Computed values

We ran HSE06 on tetragonal V3W3N4 (1 1 0) [P4mm, #99] (6.1 Å film) and found that its theoretical bandgap is 0.00 eV.